Computed values

Calculations on a two-dimensional (2D) nanosheet of GaIY in P-3m1 (2L) with HSE06+D3(BJ) yield a work function φ of 4.18 eV.

With optPBE-vdW, we obtain for a (001)-oriented surface of Bi2In3La in C2/c (d_slab = 18.4 Å) a computed Eg of 0.00 eV.

With DFT-r2SCAN, we obtain for Pb_{Sr}^{0} in O5PbSr4 in I4 (30 atoms per supercell) a computed widest gap in the density of states around EF of 3.014 eV and a computed occupied-unoccupied gap of 3.014 eV.

Calculations on Ag substituting for Ir in Fe2Ir4GaAl in P4/mmm (1 in 16) with DFT-r2SCAN yield a N(E) within ~0.4 eV of EF of 0.565 states/eV per atom, a DOS spin polarization near EF of -49.90 %, a total spin moment ms of the cell of 35.17 μB and a maximum site-projected spin moment of 3.431 μB.

Calculations on Te_{Fe} in FeLa2LiO6 in R-3 (1-in-4 replacement) with TASK (remark: not the ground state) yield a total spin moment ms of the cell of 10 μB and a maximum site-projected spin moment of 3.069 μB.

With MACE-MPA-0 (machine-learned potential), we obtain for Au2Pd3Sn2 in C2/m (remark: doubtful: it relaxed to a cell whose proportions differ from the given one's by over 8%) a volume per atom of 18.2 Å3/atom.

Calculations on Au_{Rh} in GaRhV6 in Pm-3 (1-in-4 replacement) with optB88-vdW yield a N(E) within ~0.4 eV of EF of 1.212 states/eV per atom.

Calculations on the (110) surface of Ag2PdO2 in C2/m (5.6 Å film) with DFT-HSE06 yield an average nearest-neighbor distance of 2.030 Å, a slab thickness d between the centres of the outermost atoms of 4.717 Å and a shortest interatomic distance d_min of 1.891 Å.

Calculations on the (100) surface of WTiSi2 in Pmn21 (7.9 Å film) with DFT-r2SCAN yield a work function φ of 4.34 eV.

Calculations on Co substituting for Ag in Ag2IrF6 in P-31m (1 in 6) with N12 (remark: doubtful: it includes the strain energy of another functional's geometry) yield a substitution energy of 0.05 eV.

Calculations on V_{Si}^{0} (site 5 of 9) in ordered Sn0.25Si0.75 in P3m1 (48-atom host supercell, Si-rich regime) with DFT-r2SCAN yield an E_form of 1.50 eV.

Calculations on the (10-11) surface of TiMo4 in R-3m (11.0 Å film) with r²SCAN+rVV10 yield a surface energy γ of 3.75 J/m^2.